Simulation summary

Crystal & Symmetry & Case & Functional & Remark & Result \\
\hline
CuBO$_2$ & No. 122 & n-type carriers & HSE06+SOC & - & thermoelectric power (TEP) at 300 K with doping of 1e+18 per cubic centimetre -408 uV/K; thermoelectric power (TEP) at 300 K with doping of 1e+19 per cubic centimetre -216 uV/K; thermoelectric power (TEP) at 300 K with doping of 1e+20 per cubic centimetre -71 uV/K \\
BaAl$_4$O$_7$ & No. 15 & n-type carriers & r²SCAN+SOC & - & thermoelectric power (TEP) at 300 K with doping of 1e+18 per cubic centimetre -386 uV/K; thermoelectric power (TEP) at 300 K with doping of 1e+19 per cubic centimetre -197 uV/K; thermoelectric power (TEP) at 300 K with doping of 1e+20 per cubic centimetre -60 uV/K \\
NaGaGe$_2$O$_6$ pyroxene & - & holes & r²SCAN+SOC & - & thermoelectric power (TEP) at 300 K with doping of 1e+18 per cubic centimetre 675 uV/K; thermoelectric power (TEP) at 300 K with doping of 1e+19 per cubic centimetre 478 uV/K; thermoelectric power (TEP) at 300 K with doping of 1e+20 per cubic centimetre 284 uV/K; thermoelectric power (TEP) at 300 K with doping of 1e+21 per cubic centimetre 132 uV/K \\
Rb2LiPO4 & Cmc21 & holes & HSE06+SOC & The holes are so heavy that they may hop rather than move in bands, which the calculation assumes & thermoelectric power (TEP) at 300 K with doping of 1e+18 per cubic centimetre 751 uV/K; thermoelectric power (TEP) at 300 K with doping of 1e+19 per cubic centimetre 553 uV/K; thermoelectric power (TEP) at 300 K with doping of 1e+20 per cubic centimetre 355 uV/K; thermoelectric power (TEP) at 300 K with doping of 1e+21 per cubic centimetre 161 uV/K \\
NASICON-type RbSn$_2$(PO$_4$)$_3$ & - & n-type carriers & HSE06+SOC & - & thermoelectric power (TEP) at 300 K with doping of 1e+18 per cubic centimetre -407 uV/K; thermoelectric power (TEP) at 300 K with doping of 1e+19 per cubic centimetre -216 uV/K; thermoelectric power (TEP) at 300 K with doping of 1e+20 per cubic centimetre -70 uV/K \\
K$_2$NaAlP$_2$ & No. 72 & n-type carriers & r²SCAN+SOC & - & thermoelectric power (TEP) at 300 K with doping of 1e+18 per cubic centimetre -494 uV/K; thermoelectric power (TEP) at 300 K with doping of 1e+19 per cubic centimetre -299 uV/K; thermoelectric power (TEP) at 300 K with doping of 1e+20 per cubic centimetre -125 uV/K; thermoelectric power (TEP) at 300 K with doping of 1e+21 per cubic centimetre -44 uV/K \\
HfS2 & Fd-3m & holes & r²SCAN+SOC & The undoped crystal's own electrons and holes change the coefficient by 10 μV/K or more up to 10¹⁸ per cm³ at 900 K, and the second set's often at heavier doping and lower temperature too. Those values hang on the gap, and on giving electrons and holes the same relaxation time. r2SCAN usually makes a gap too narrow. HSE06 gives these bands a gap of 1.37 eV & thermoelectric power (TEP) at 300 K with doping of 1e+18 per cubic centimetre 536 uV/K; thermoelectric power (TEP) at 300 K with doping of 1e+19 per cubic centimetre 340 uV/K; thermoelectric power (TEP) at 300 K with doping of 1e+20 per cubic centimetre 164 uV/K; thermoelectric power (TEP) at 300 K with doping of 1e+21 per cubic centimetre 68 uV/K \\
ordered Ba$_{0.5}$Sr$_{0.5}$TiO$_3$ & No. 107 & holes & HSE06+SOC & - & thermoelectric power (TEP) at 300 K with doping of 1e+18 per cubic centimetre 624 uV/K; thermoelectric power (TEP) at 300 K with doping of 1e+19 per cubic centimetre 427 uV/K; thermoelectric power (TEP) at 300 K with doping of 1e+20 per cubic centimetre 236 uV/K; thermoelectric power (TEP) at 300 K with doping of 1e+21 per cubic centimetre 78 uV/K \\
IrTaO$_4$ & No. 109 & n-type carriers & r²SCAN+SOC & The undoped crystal's own electrons and holes change the coefficient by 10 μV/K or more up to 10¹⁸ per cm³ at 900 K, and the second set's often at heavier doping and lower temperature too. Those values hang on the gap, and on giving electrons and holes the same relaxation time. r2SCAN usually makes a gap too narrow. HSE06 gives these bands a gap of 2.34 eV & thermoelectric power (TEP) at 300 K with doping of 1e+18 per cubic centimetre -616 uV/K; thermoelectric power (TEP) at 300 K with doping of 1e+19 per cubic centimetre -418 uV/K; thermoelectric power (TEP) at 300 K with doping of 1e+20 per cubic centimetre -224 uV/K; thermoelectric power (TEP) at 300 K with doping of 1e+21 per cubic centimetre -89 uV/K \\
ordered Ba$_{0.5}$Sr$_{0.5}$Te & No. 166 & holes & r²SCAN+SOC & - & thermoelectric power (TEP) at 300 K with doping of 1e+18 per cubic centimetre 471 uV/K; thermoelectric power (TEP) at 300 K with doping of 1e+19 per cubic centimetre 277 uV/K; thermoelectric power (TEP) at 300 K with doping of 1e+20 per cubic centimetre 111 uV/K; thermoelectric power (TEP) at 300 K with doping of 1e+21 per cubic centimetre 34 uV/K \\
BaGa2O4 & Cmc21 & holes & r²SCAN+SOC & The holes are so heavy that they may hop rather than move in bands, which the calculation assumes & thermoelectric power (TEP) at 300 K with doping of 1e+18 per cubic centimetre 807 uV/K; thermoelectric power (TEP) at 300 K with doping of 1e+19 per cubic centimetre 609 uV/K; thermoelectric power (TEP) at 300 K with doping of 1e+20 per cubic centimetre 410 uV/K; thermoelectric power (TEP) at 300 K with doping of 1e+21 per cubic centimetre 208 uV/K \\
ABW-type RbAlSiO$_4$ & - & n-type carriers & r²SCAN+SOC & - & thermoelectric power (TEP) at 300 K with doping of 1e+18 per cubic centimetre -395 uV/K; thermoelectric power (TEP) at 300 K with doping of 1e+19 per cubic centimetre -205 uV/K; thermoelectric power (TEP) at 300 K with doping of 1e+20 per cubic centimetre -64 uV/K \\
NH4AsO2 & P21/c & holes & HSE06+SOC & - & thermoelectric power (TEP) at 300 K with doping of 1e+18 per cubic centimetre 673 uV/K; thermoelectric power (TEP) at 300 K with doping of 1e+19 per cubic centimetre 475 uV/K; thermoelectric power (TEP) at 300 K with doping of 1e+20 per cubic centimetre 280 uV/K; thermoelectric power (TEP) at 300 K with doping of 1e+21 per cubic centimetre 110 uV/K \\
La$_2$Be$_2$O$_5$ & No. 15 & n-type carriers & HSE06+SOC & - & thermoelectric power (TEP) at 300 K with doping of 1e+18 per cubic centimetre -654 uV/K; thermoelectric power (TEP) at 300 K with doping of 1e+19 per cubic centimetre -456 uV/K; thermoelectric power (TEP) at 300 K with doping of 1e+20 per cubic centimetre -262 uV/K; thermoelectric power (TEP) at 300 K with doping of 1e+21 per cubic centimetre -91 uV/K \\
Ba3Sr4O7 & Immm & holes & HSE06+SOC & - & thermoelectric power (TEP) at 300 K with doping of 1e+18 per cubic centimetre 604 uV/K; thermoelectric power (TEP) at 300 K with doping of 1e+19 per cubic centimetre 407 uV/K; thermoelectric power (TEP) at 300 K with doping of 1e+20 per cubic centimetre 220 uV/K; thermoelectric power (TEP) at 300 K with doping of 1e+21 per cubic centimetre 121 uV/K \\
Ag$_2$ZrTeO$_6$ & No. 148 & holes & HSE06+SOC & - & thermoelectric power (TEP) at 300 K with doping of 1e+18 per cubic centimetre 736 uV/K; thermoelectric power (TEP) at 300 K with doping of 1e+19 per cubic centimetre 537 uV/K; thermoelectric power (TEP) at 300 K with doping of 1e+20 per cubic centimetre 341 uV/K; thermoelectric power (TEP) at 300 K with doping of 1e+21 per cubic centimetre 157 uV/K \\
AgAsS & No. 62 & holes & r²SCAN+SOC & The undoped crystal's own electrons and holes change the coefficient by 10 μV/K or more up to 10¹⁸ per cm³ at 300 K, up to 10¹⁹ at 600 K and up to 10²⁰ at 900 K, and the second set's often at heavier doping and lower temperature too. Those values, of which some even have their sign reversed, hang on the gap, and on giving electrons and holes the same relaxation time. r2SCAN usually makes a gap too narrow. HSE06 gives these bands a gap of 0.60 eV & thermoelectric power (TEP) at 300 K with doping of 1e+18 per cubic centimetre 89 uV/K; thermoelectric power (TEP) at 300 K with doping of 1e+19 per cubic centimetre 174 uV/K; thermoelectric power (TEP) at 300 K with doping of 1e+20 per cubic centimetre 62 uV/K; thermoelectric power (TEP) at 300 K with doping of 1e+21 per cubic centimetre 42 uV/K \\
Ba$_2$Mg$_3$F$_{10}$ & No. 12 & holes & r²SCAN+SOC & The holes are so heavy that they may hop rather than move in bands, which the calculation assumes & thermoelectric power (TEP) at 300 K with doping of 1e+18 per cubic centimetre 742 uV/K; thermoelectric power (TEP) at 300 K with doping of 1e+19 per cubic centimetre 543 uV/K; thermoelectric power (TEP) at 300 K with doping of 1e+20 per cubic centimetre 345 uV/K; thermoelectric power (TEP) at 300 K with doping of 1e+21 per cubic centimetre 151 uV/K \\
BaTi$_2$O$_5$ & No. 12 & holes & r²SCAN+SOC & - & thermoelectric power (TEP) at 300 K with doping of 1e+18 per cubic centimetre 663 uV/K; thermoelectric power (TEP) at 300 K with doping of 1e+19 per cubic centimetre 465 uV/K; thermoelectric power (TEP) at 300 K with doping of 1e+20 per cubic centimetre 267 uV/K; thermoelectric power (TEP) at 300 K with doping of 1e+21 per cubic centimetre 76 uV/K \\
orthorhombic La$_2$Ti$_2$O$_7$ & No. 36 & n-type carriers & HSE06+SOC & - & thermoelectric power (TEP) at 300 K with doping of 1e+18 per cubic centimetre -573 uV/K; thermoelectric power (TEP) at 300 K with doping of 1e+19 per cubic centimetre -375 uV/K; thermoelectric power (TEP) at 300 K with doping of 1e+20 per cubic centimetre -184 uV/K; thermoelectric power (TEP) at 300 K with doping of 1e+21 per cubic centimetre -70 uV/K \\
CuPtGaO$_4$ & No. 74 & n-type carriers & r²SCAN+SOC & The undoped crystal's own electrons and holes change the coefficient by 10 μV/K or more up to 10¹⁹ per cm³ at 600 K and up to 10²⁰ at 900 K, and the second set's often at heavier doping and lower temperature too. Those values hang on the gap, and on giving electrons and holes the same relaxation time. r2SCAN usually makes a gap too narrow. HSE06 gives these bands a gap of 1.43 eV & thermoelectric power (TEP) at 300 K with doping of 1e+18 per cubic centimetre -444 uV/K; thermoelectric power (TEP) at 300 K with doping of 1e+19 per cubic centimetre -250 uV/K; thermoelectric power (TEP) at 300 K with doping of 1e+20 per cubic centimetre -95 uV/K; thermoelectric power (TEP) at 300 K with doping of 1e+21 per cubic centimetre -70 uV/K \\
BaAu$_2$Se$_2$ & No. 141 & holes & HSE06+SOC & - & thermoelectric power (TEP) at 300 K with doping of 1e+18 per cubic centimetre 552 uV/K; thermoelectric power (TEP) at 300 K with doping of 1e+19 per cubic centimetre 356 uV/K; thermoelectric power (TEP) at 300 K with doping of 1e+20 per cubic centimetre 174 uV/K; thermoelectric power (TEP) at 300 K with doping of 1e+21 per cubic centimetre 47 uV/K \\
YAgSi & No. 189 & holes & r²SCAN+SOC & The undoped crystal's own electrons and holes change the coefficient by 10 μV/K or more up to 10²⁰ per cm³ at 300 K, up to 10²¹ at 600 K and up to 10²¹ at 900 K, and the second set's often at heavier doping and lower temperature too. Those values, of which some even have their sign reversed, hang on the overlap, and on giving electrons and holes the same relaxation time. r2SCAN can close a real gap. HSE06 gives these bands no gap & thermoelectric power (TEP) at 300 K with doping of 1e+18 per cubic centimetre -18 uV/K; thermoelectric power (TEP) at 300 K with doping of 1e+19 per cubic centimetre -18 uV/K; thermoelectric power (TEP) at 300 K with doping of 1e+20 per cubic centimetre -14 uV/K; thermoelectric power (TEP) at 300 K with doping of 1e+21 per cubic centimetre 37 uV/K \\
BaLaAgTe$_2$S & No. 63 & n-type carriers & HSE06+SOC & - & thermoelectric power (TEP) at 300 K with doping of 1e+18 per cubic centimetre -412 uV/K; thermoelectric power (TEP) at 300 K with doping of 1e+19 per cubic centimetre -220 uV/K; thermoelectric power (TEP) at 300 K with doping of 1e+20 per cubic centimetre -73 uV/K \\